1. CoBe4B (space group #216): r2SCAN meta-GGA shear modulus 123 GPa, Young's modulus 296 GPa
2. AgScSe2 (space group #166): r2SCAN+rVV10 shear modulus 20 GPa, Young's modulus 55 GPa
3. TiMnSi (space group P-62m): r2SCAN meta-GGA shear modulus 89 GPa, Young's modulus 215 GPa
4. TmAu3 (space group Pmma): DFT (PBE) shear modulus 26.5 GPa, Young's modulus 74 GPa
5. LaAu2 (space group #191), without spin polarization: r2SCAN meta-GGA shear modulus 16 GPa, Young's modulus 45 GPa
6. NaNO3 (nitrate of soda) (space group #2): r2SCAN meta-GGA shear modulus 5.8 GPa, Young's modulus 16 GPa [lab value: NaNO3 (nitratine, R-3c): shear modulus 12 GPa (single crystal, 298 K, isotropic average)]
7. NaCaAu2Si2 (space group #187), without spin polarization: r2SCAN meta-GGA shear modulus 43 GPa, Young's modulus 110 GPa
8. Ni2Ga3 (space group #164): r2SCAN meta-GGA shear modulus 77 GPa, Young's modulus 196 GPa
9. ZrV2B2 (space group Cmmm): DFT (PBE) shear modulus 106 GPa, Young's modulus 266 GPa
10. InIrS (space group #14): r2SCAN meta-GGA shear modulus 62 GPa, Young's modulus 157 GPa
11. YV2Al4 (space group #139): r2SCAN meta-GGA shear modulus 89 GPa, Young's modulus 213 GPa
12. KNdTiO4 (space group P4/nmm): r2SCAN+rVV10 shear modulus 51 GPa, Young's modulus 133 GPa
13. LuCuTe2 (space group #156): r2SCAN meta-GGA shear modulus 27 GPa, Young's modulus 69 GPa
14. YbGa2 (space group #194): r2SCAN meta-GGA shear modulus 51 GPa, Young's modulus 120 GPa
15. Ni2Au7Ga3 (space group P4/mmm): r2SCAN meta-GGA shear modulus 22 GPa, Young's modulus 63 GPa
16. YIn (space group P4/mmm): r2SCAN meta-GGA shear modulus 27 GPa, Young's modulus 70 GPa
17. MnCoBe4 (space group #216): r2SCAN meta-GGA shear modulus 143 GPa, Young's modulus 326 GPa
18. Sc2MgAlC4 (space group #71): r2SCAN meta-GGA shear modulus 114 GPa, Young's modulus 274 GPa
19. TaWC (space group #156): r2SCAN meta-GGA shear modulus 173 GPa, Young's modulus 435 GPa
20. MgNi2 (space group #194): r2SCAN meta-GGA shear modulus 64 GPa, Young's modulus 166 GPa
21. Zr6CoIn2 (space group #189): r2SCAN meta-GGA shear modulus 52 GPa, Young's modulus 133 GPa
22. EuAg2Si2 (space group I4/mmm): r2SCAN meta-GGA shear modulus 50.4 GPa, Young's modulus 126 GPa
23. FeNi3Al2 (space group P-3m1): r2SCAN meta-GGA shear modulus 48 GPa, Young's modulus 133 GPa
24. RbKInGa2 (space group #139): r2SCAN meta-GGA shear modulus 14 GPa, Young's modulus 35 GPa